Simulation summary

compound & space group & case & functional & result \\
\hline
CoAuNa2O4 & Pm, #6 & - & SevenNet-0 (machine-learned potential) & average volume per atom 14.7 A^3/atom \\
MoCr3Nb2 & R-3m, #166 & +1% biaxial strain in the (0001) plane & PET-OMat-S (machine-learned potential) & lowest q = 0 optical phonon frequency ν_opt (minus sign if imaginary) 153.0 cm^-1 \\